formula; space group; case; method; result
trigonal C5Si7; #156; H_{C} (site 5 of 5), dopant: H, 20%; PBEsol; "lattice constant a 3.124 Å; unit-cell edge length c 17.73 Å; mean dopant–nearest-neighbour distance 1.120 Å; per-atom volume change ΔV/V0 6.975 %"
rhombohedral Y2CoAgSb2; #160; Pt_{Ag}, substituted fraction x = 1/4; PBEsol; "lattice constant a 4.541 Å; unit-cell edge length c 22.33 Å; average distance from the dopant site to its 8 nearest neighbors 2.822 Å; per-atom volume change ΔV/V0 -0.394 %"
hexagonal W2SSe3; #187; Te_{Se} (site 3 of 3), substituted fraction x = 1/18; r2SCAN+D3(BJ); "lattice constant a 3.273 Å; unit-cell edge length c 25.98 Å; average distance from the dopant site to its 3 nearest neighbors 2.698 Å; per-atom volume change ΔV/V0 1.153 %"
TaPbS2; P63/mmc; Bi substituting for Pb, 1 in 8; LDA; "lattice constant a 3.305 Å; unit-cell edge length c 17.63 Å; average distance from the dopant site to its 2 nearest neighbors 2.853 Å; per-atom volume change ΔV/V0 0.116 %"
cobalt ditelluride; -; (010) film, ~9 Å thick; PBEsol; "lattice constant a 3.862 Å; b lattice parameter 5.261 Å; average distance from each atom to its closest neighbor 2.471 Å; vertical distance between the top and bottom atoms 8.074 Å"
orthorhombic W2S3Te; #31; -; PBE+D3(BJ); "lattice constant a 3.239 Å; b lattice parameter 5.571 Å; unit-cell edge length c 12.77 Å; density ρ 8.528 g/cc; average distance from each atom to its closest neighbor 2.458 Å; average spacing between adjacent layers 6.382 Å"
inverse spinel magnesium orthostannate; #74; Al_{Sn}, substituted fraction x = 1/4; PBE; "lattice constant a 6.028 Å; b lattice parameter 6.205 Å; unit-cell edge length c 8.677 Å; average distance from the dopant site to its 6 nearest neighbors 1.969 Å; per-atom volume change ΔV/V0 -3.028 %"
NiAs-type titanium monosulfide; -; W_{Ti}, substituted fraction x = 1/18; r2SCAN; "lattice constant a 3.261 Å; unit-cell edge length c 6.413 Å; average distance from the dopant site to its 6 nearest neighbors 2.484 Å; per-atom volume change ΔV/V0 -0.395 %"